Formula	Symmetry	System	Method	Remark	Result
Ta6VMo5C2N6	Cm	close pair	r²SCAN	-	electronic density of states near the Fermi level (within about 0.4 eV) 0.431 states/eV per atom
Zr3IrRhNiAl3	P3	neutral Al vacancy, 27-atom cell	HSE06	-	electronic density of states near the Fermi level (within about 0.4 eV) 0.439 states/eV per atom
PuGe3 (plutonium germanide)	Pm-3m, cubic	silicon on the germanium site, doped with 16.7% silicon	optB86b-vdW	not the ground state	electronic density of states near the Fermi level (within about 0.4 eV) 1.513 states/eV per atom; spin polarisation in the vicinity of the Fermi level 61.26 %; total magnetization of the cell 9.483 μB; maximum spin magnetic moment on a single atom 4.769 μB
intermetallic ScTiNi2	P4/mmm, tetragonal	platinum on the nickel site, doped with 12.5% platinum	r²SCAN	-	electronic density of states near the Fermi level (within about 0.4 eV) 0.851 states/eV per atom
Ta8Ge5 (tantalum germanide)	R-3m, rhombohedral	-	r²SCAN+SOC	-	electronic density of states near the Fermi level (within about 0.4 eV) 0.541 states/eV per atom
hcp aluminum	P63/mmc, hexagonal	substitutional arsenic atom, 1/36 substitution	r²SCAN	-	electronic density of states near the Fermi level (within about 0.4 eV) 0.391 states/eV per atom
intermetallic NbRh	P4/mmm, tetragonal	platinum on the rhodium site, 1/16 substitution	HSE03	-	electronic density of states near the Fermi level (within about 0.4 eV) 0.740 states/eV per atom
intermetallic Co3Pd	P4/mmm, tetragonal	-	r²SCAN	-	electronic density of states near the Fermi level (within about 0.4 eV) 0.795 states/eV per atom; spin polarisation in the vicinity of the Fermi level -64.84 %; maximum spin magnetic moment on a single atom 2.008 μB
LiNi14Au5	I4/m	-	HSE12s	doubtful: the run may have ended in a false, metastable or unconverged electronic or spin state	electronic density of states near the Fermi level (within about 0.4 eV) 0.237 states/eV per atom; spin polarisation in the vicinity of the Fermi level -11.46 %; maximum spin magnetic moment on a single atom 1.034 μB
intermetallic La2Au6Al	P-3m1, trigonal	neutral gold interstitial, supercell of 27 atoms	r²SCAN+D3(BJ)-ATM	-	electronic density of states near the Fermi level (within about 0.4 eV) 0.457 states/eV per atom
MnCo2Ge	Fm-3m	Ni substituting for Co, 1 in 16	r²SCAN	-	electronic density of states near the Fermi level (within about 0.4 eV) 0.337 states/eV per atom; spin polarisation in the vicinity of the Fermi level 63.35 %; total magnetization of the cell 41.08 μB; maximum spin magnetic moment on a single atom 3.322 μB
intermetallic Ti2Pd3	C2/m, monoclinic	-	rMS-RPBEl	-	electronic density of states near the Fermi level (within about 0.4 eV) 0.752 states/eV per atom